First-principles data

With r2SCAN+U, we obtain for BaMgNiF7 [P21/c] a mean Bader charge on barium atoms of 1.77 e, a mean Bader charge on magnesium atoms of 1.79 e, a mean Bader charge on nickel atoms of 1.75 e and a mean Bader charge on fluorine atoms of -0.76 e.

Calculations on monoclinic Sc2PtSn2 intermetallic [C2/m] with r2SCAN yield an unscreened free-electron (Drude) plasma energy of 2.62 eV, a smallest eigenvalue of the unscreened plasma frequency tensor of 2.26 eV, an energy of the lowest plasmon mode of 14.13 eV, a solar-weighted absorptance of an optically thick sample of 48 %, a T_lum (film thickness 10 nm) of 24 % and a width of the energy range where the principal components of Re ε differ in sign of 0.00 eV.

With r2SCAN, we obtain for hexagonal Sc3RhGa3Si2 (scandium rhodium gallium silicide) [P-62m] a ρλ along the worst axis of 32.1 ×10⁻¹⁶ Ω m².

Calculations on orthorhombic C8H18BrLiN2O4 [Fdd2] with r2SCAN+rVV10 yield a main component Vzz of the EFG tensor at Li of 0.061 ×10²¹ V/m², an asymmetry parameter η of the Li EFG tensor of 0.93, a magnitude of CQ(Li) of 0.059 MHz, a position of the highest-frequency peak in the lithium NQR spectrum of 0.034 MHz, a main component Vzz of the EFG tensor at N of -3.38 ×10²¹ V/m² and an asymmetry parameter η of the N EFG tensor of 0.03.

With HSE06, we obtain for tetragonal TlCrF3 (thallium chromium fluoride) [P4/mbm] a largest magnitude of the magnetisation integrated over one Cr-centred atomic sphere of 3.11 μB.

With r2SCAN+rVV10, we obtain for monoclinic Ta2SiTe4 [P21/c] an electron occupation of the 5d subshell per tantalum atom of 4.2, a centre of gravity of the occupied Ta 5d states with respect to the top of the valence band of -2.90 eV, an electron occupation of the 3p subshell per silicon atom of 2.7, an electron occupation of the 5s subshell per tellurium atom of 1.8, a centre of gravity of the occupied Te 5s states with respect to the top of the valence band of -11.75 eV and an electron occupation of the 5p subshell per tellurium atom of 4.1.

Calculations on hexagonal AgZn3Al3 intermetallic [P63/m] with r2SCAN yield a ΔHf of 0.06 eV atom⁻¹.

With HSE06, we obtain for cubic LiAgPo [F-43m] a theoretical lowest direct bandgap of 0.46 eV and a theoretical E_gap with SO coupling of 0.00 eV.

With r2SCAN+rVV10, we obtain for monoclinic In7GaBi2 intermetallic [C2/c] an electron occupation of the 5s subshell per indium atom of 1.3, an EF-referenced center of mass of the occupied In 5s partial DOS of -4.66 eV, an electron occupation of the 5p subshell per indium atom of 1.7, an electron occupation of the 4s subshell per gallium atom of 1.2, an EF-referenced center of mass of the occupied Ga 4s partial DOS of -6.09 eV and an electron occupation of the 4p subshell per gallium atom of 2.2.

Calculations on monoclinic Ta2Ni7 intermetallic [C2/m] with r2SCAN yield a main component Vzz of the EFG tensor at Ta of -5.79 ×10²¹ V/m², an asymmetry parameter η of the Ta EFG tensor of 0.95, a magnitude of CQ(Ta) of 444 MHz and a position of the highest-frequency peak in the tantalum NQR spectrum of 85.9 MHz.

With r2SCAN+rVV10, we obtain for La2OTe2 [Ibam] a nearest-neighbour La–O distance of 2.41 Å and a nearest-neighbour La–Te distance of 3.28 Å.

Calculations on trigonal Cs3KPo2O6 [P-3m1] with r2SCAN+rVV10 shifted to the HSE06 gap yield a direct absorption onset at α = 1 μm⁻¹ of 4.49 eV, a theoretical blueshift of the absorption onset from the bandgap of 0.18 eV, a direct absorption onset at α = 10 μm⁻¹ of 4.59 eV, an α_dir(589 nm) of 0.00 per μm and a maximum theoretical PV efficiency for a 0.5-micrometer-thick absorber (direct absorption only) of 0.0 %.

Calculations on orthorhombic Sr2PbS3 (strontium lead sulfide) [Immm] with r2SCAN+rVV10 yield a nearest-neighbour Pb–S distance of 2.99 Å and a nearest-neighbour Sr–S distance of 2.99 Å.

Calculations on tetragonal SrGa5 intermetallic [I4/mmm] with r2SCAN yield a mean Bader charge on strontium atoms of 1.36 e and a mean Bader charge on gallium atoms of -0.27 e.

Calculations on LaTaO4 [C2/c] with r2SCAN yield an electron occupation of the 2p subshell per oxygen atom of 4.8 and a centre of gravity of the occupied O 2p states with respect to the top of the valence band of -1.95 eV.

Calculations on tetragonal HfNbGe (hafnium niobium germanide) [I4/mmm] with r2SCAN yield a D(EF) of 0.45 per eV per atom.

Calculations on Ho5Si3B [P63/mcm] with r2SCAN yield a Ho 5d projected DOS at the Fermi level (states/eV per Ho atom) of 0.80, a Si 3p projected DOS at the Fermi level (states/eV per Si atom) of 0.40 and a B 2p projected DOS at the Fermi level (states/eV per B atom) of 1.06.

With r2SCAN, we obtain for orthorhombic HfRhZn2 intermetallic [Pmmn] a density of states at the Fermi energy including spin-orbit interaction of 0.35 per eV per atom and a cohesive energy per atom with spin-orbit coupling (SOC) of 4.09 eV atom⁻¹.

With r2SCAN, we obtain for tetragonal Ca2InSn intermetallic [P4/mmm] a mean Bader charge on calcium atoms of 1.30 e, a mean Bader charge on indium atoms of -1.06 e and a mean Bader charge on tin atoms of -1.53 e.

With r2SCAN+rVV10, we obtain for BaAuBi3 [Pmn21] a width of the energy range where the principal components of Re ε differ in sign of 0.00 eV and an average interband ε₂ between 800 and 2500 nm of 33.

With r2SCAN, we obtain for tetragonal Ti2AgZn intermetallic [P4/mmm] an ε2 at 3 eV excluding the intraband (Drude) term of 12 and an ε2 at 5 eV excluding the intraband (Drude) term of 6.5.

Calculations on orthorhombic Cu3Zn4Ga intermetallic [Pmma] with r2SCAN yield an ε′(633 nm) of -13 and an optical dielectric constant (imaginary part, 633 nm) of 30.

With r2SCAN, we obtain for orthorhombic CaTi2IrO8 (calcium titanium iridium oxide) [Cmmm] a shear elastic modulus of 47.5 GPa, a Young's modulus (Y) of 132 GPa, a Poisson's ratio of 0.39, a density of 5.53 g cm⁻³, a bulk modulus B of 188 GPa and a universal anisotropy index (5G_V/GR + KV/KR − 6) of 42.

Calculations on NiAl5 [I4/mcm] with r2SCAN yield a mean Bader charge on nickel atoms of -3.79 e and a mean Bader charge on aluminum atoms of 0.76 e.

Calculations on hexagonal Pr2Zn17 intermetallic [P63/mmc] with r2SCAN yield a Pr 5d projected DOS at the Fermi level (states/eV per Pr atom) of 0.73 and a Zn 3d projected DOS at the Fermi level (states/eV per Zn atom) of 0.006.

With r2SCAN+rVV10, we obtain for monoclinic In2Ga3Bi2 intermetallic [C2/m] an ε2 at 3 eV excluding the intraband (Drude) term of 13 and an ε2 at 5 eV excluding the intraband (Drude) term of 3.0.

Calculations on monoclinic Ni2IrCu2Zn2 intermetallic [C2/m] with r2SCAN yield an electron occupation of the 3d subshell per zinc atom of 10 and an EF-referenced center of mass of the occupied Zn 3d partial DOS of -7.60 eV.

Calculations on orthorhombic C4H12Si [Pnma] with r2SCAN+rVV10 yield a shear elastic modulus of 4.0 GPa, a Young's modulus (Y) of 9.9 GPa, a Poisson's ratio of 0.24, a density of 0.94 g cm⁻³, a bulk modulus B of 6.3 GPa and a universal anisotropy index (5G_V/GR + KV/KR − 6) of 0.20.

With r2SCAN, we obtain for Hf3Mn2Pd [P4/mmm] a shear elastic modulus of 77.3 GPa, a Young's modulus (Y) of 202 GPa, a Poisson's ratio of 0.30, a density of 12.7 g cm⁻³, a bulk modulus B of 171 GPa and a universal anisotropy index (5G_V/GR + KV/KR − 6) of 0.41.

With r2SCAN + SOC, we obtain for orthorhombic Ca2PbSe3 (calcium lead selenide) [Immm] a magnitude of the valence-band spin splitting of 0.00 meV, a valence-band spin-splitting constant of 0.00 eV Å, an energy separation of the spin-split conduction bands of 0.00 meV and a CB spin-splitting coefficient α of 0.00 eV Å.

Calculations on monoclinic Ba3Sc2Bi4 intermetallic [C2/m] with r2SCAN+rVV10 yield a Ba 5d projected DOS at the Fermi level (states/eV per Ba atom) of 0.12, a Sc 3d projected DOS at the Fermi level (states/eV per Sc atom) of 0.55, a Bi 6s projected DOS at the Fermi level (states/eV per Bi atom) of 0.001 and a Bi 6p projected DOS at the Fermi level (states/eV per Bi atom) of 0.032.

Calculations on rhombohedral Cs3Ho3NpS8 (cesium holmium neptunium sulfide) [R-3m] with r2SCAN+rVV10 yield a ΔHf of -2.12 eV atom⁻¹.